| compound | symmetry | case | method | remark | result |
|---|---|---|---|---|---|
| melt-quenched amorphous InGaZnO4 (quench rate 270 K/ps) | - | 96 O atoms, defect-free, quenched sample 6 | r²SCAN | not checked against measurements; a learned potential made the glass | mean initial-state O 1s binding-energy shift (of the 7 bonded to 2 In and 2 Zn, relative to the mean of all) -0.22 eV; mean initial-state O 1s binding-energy shift (of the 4 bonded to 3 In and 1 Ga, relative to the mean of all) 0.42 eV; mean initial-state O 1s binding-energy shift (of the 7 bonded to 3 In and 1 Zn, relative to the mean of all) -0.01 eV; mean initial-state O 1s binding-energy shift (of the 9 bonded to 1 In and 2 Ga, relative to the mean of all) 0.20 eV; mean initial-state O 1s binding-energy shift (of the 5 bonded to 1 In, 2 Ga and 1 Zn, relative to the mean of all) 0.36 eV; mean initial-state O 1s binding-energy shift (of the 9 bonded to 1 In, 1 Ga and 1 Zn, relative to the mean of all) -0.19 eV |
| diamond cubic Si | Fd-3m | In on Si's site next to Sn on Si's site, charge 0, spin 1/2, about C3v symmetry, nucleus: Si with 3 Si at 2.34 to 2.35 Å and 1 Sn at 2.52 Å, 2.52 Å from the atom with the most spin, mean of 3 alike | r²SCAN on HSE06 geometries | - | net spin on the atom (in its Voronoi cell) 0.025 electrons |
| Ru(CH2C(CH)CH2)* → Ru* + CH2C(CH)CH2* on Ru(10-15) | - | - | non-spin-polarized r²SCAN+rVV10//rev-vdW-DF2 in VASP | the same calculation in rev-vdW-DF2 missed its lab check; these minima needn't be the lowest | forward barrier from the local minimum just before the transition state 0.596 eV; reverse barrier from the local minimum just after the transition state 0.063 eV |
| alpha-quartz SiO2 | - | B substitutional on Si (B_Si), net spin 1 μB at charge 0 and 0 μB at charge -1 | r²SCAN | one vibration describes it poorly; such values missed their lab check | Huang Rhys factor (charge 0, from the geometry of charge -1) 11; effective phonon energy (charge 0, along the 0/-1 configuration coordinate) 27 meV; Huang Rhys factor (charge -1, from the geometry of charge 0) 34; effective phonon energy (charge -1, along the 0/-1 configuration coordinate) 66 meV; emission width at 0 K (electron capture at charge 0) 0.61 eV |
| clean Mo(110) | - | reaction GaMe3 → GaMe2* + Me* (GaMe3 = trimethylgallium), 1.12 nm² cell, gas at 10 Pa | transition-state theory on rev-vdW-DF2//r²SCAN+rVV10 | this method missed its lab check on sticking probabilities; a lower, reacted state exists; an upper limit; no saddle was found | log10 of the net rate per site in s⁻¹, ignoring competing reactions (150 °C) 4.4; log10 of the net rate per site in s⁻¹, ignoring competing reactions (250 °C) 4.3; log10 of the net rate per site in s⁻¹, ignoring competing reactions (350 °C) 4.3; log10 of the net rate per site in s⁻¹, ignoring competing reactions (450 °C) 3.7 |
| the gas-phase dissociative electron attachment e⁻ + CH2NH2 → NH2CH + H⁻ | - | parent molecule: aminomethyl radical | r²SCAN-D4//ωB97X-D3(BJ) | not checked against measurements | thermochemical threshold energy at 0 K 2.66 eV |
| zinc blende AlN co-doped with 16.7% Sr and 16.7% Zr on the cation sites | - | stress-free, one quasi-random Al32Sr8Zr8N48 cell | r²SCAN+rVV10 | not checked against measurements | lattice constant a 4.648 Å |
| the aqueous equilibrium [Fe(H2O)6]³⁺ + C3H2O4²⁻ ⇌ [Fe(C3H2O4)(H2O)4]⁺ + 2 H2O | - | ligand, in any protonation state: malonate | r²SCAN-D4/SMD//B3LYP-D4 with no outer waters | the same calculation in ωB97M-V/SMD missed its lab check; the method's mean absolute error on like measurements is 8.8 log units | log10 of the binding constant at 25 °C 30.2 |
| a-InGaZnO (In:Ga:Zn = 1:1:2) | - | O atom (of a hydroxyl; neighbours Zn at 2.05 Å (which has 5 O), Zn at 2.06 Å (4 O), In at 2.37 Å (5 O); H at 0.966 Å; 0.97 Å from the defect) at interstitial H (charge +1; as a hydroxyl; nearest metals Zn at 2.5 Å, Zn at 2.6 Å, In at 2.8 Å, Zn at 2.8 Å and Zn at 2.9 Å) | r²SCAN ΔSCF | a learned potential made the glass; without the cell's charged background, about 0.2 eV higher per unit of positive charge | core-level O 1s binding-energy shift (relative to its element's mean in the defect-free film) 1.76 eV |
| NH2O⁻ attack on cluster-modeled low-k organosilicate (Si(CH3)(OH)2-OSiH3) in water with Si-O bond rupture | - | 3 further explicit waters, etchant at 1 mol/L, associative path | r²SCAN-D4/SMD//B3LYP-D4 | this method missed its lab check | Gibbs energy barrier at 25 °C (largest rise from the reactants or any minimum reached first) 60.9 kJ/mol; log10 of the Eyring rate per bond in s⁻¹ (25 °C, 1 mol/L of etchant) 2.1 |
| surface reaction AlH(CH3)2(a) → AlH(CH3)(a) + CH3(a) on Al-terminated θ-CuAl2(001) in the presence of preadsorbed Cu (21.9 atoms nm⁻²) | - | 1.46 nm² cell | rev-vdW-DF2 | this method missed its lab check on clean surfaces' barriers; the layer has a lower arrangement that the search missed; the surface itself rearranges; counts from the reactant's rearranged layer; the top may be too high, as its layer is in a higher form than the reactant's; the layer is metastable | energy of the transition state relative to the gas-phase reactant -1.80 eV; energy of the transition state less that on the clean surface, both relative to the gas -0.44 eV |
| clean W(110) | - | C atom (in C2H6N; bonded to 3 H and N; one of 2 alike) of the adsorbed product of the step SiMe3(NMe2) → SiMe3* + NMe2*, coverage 0.88 per nm² | RPBE ΔSCF on r²SCAN+rVV10 geometries | its lab check passed, but had no case like this; the product may have lower forms | core-level C 1s binding energy (from the Fermi level, calibrated to one measured line) 285.29 eV |